Computed values

compound & symmetry & case & method & remark & result \\
\hline
SnBi3Sb6 & R3m & wavelength: 633, thickness: 10 & r2SCAN+rVV10, for the best-conducting or the mean polarisation & above a zero of ε1 at 0.35 eV that is too damped to count & energy of the lowest-lying plasmon mode for the most conducting or the mean polarization 14.82 eV \\
RbBa3O2 & Cmcm & - & r²SCAN & - & polarization-dependent reflectance difference (633 nm) 22 points; average interband ε2 from 800 to 2500 nm 9.5; volume-normalized absorption cross-section of a small spherical particle in water, averaged over λ = 700–1350 nm 46.5 μm² per μm³; volume-normalized absorption cross-section of a small spherical particle in water, averaged over λ = 400–700 nm 13.1 μm² per μm³ \\
ZrTiO4 (zirconium titanate) & P2_1 & (001) slab & r2SCAN+rVV10 & - & surface formation energy 1.5 J/m2 \\
defect chalcopyrite HgGa2Se4 & I-4 & - & r²SCAN & - & clamped-ion permittivity ε∞ computed with the r2SCAN functional 7.60 \\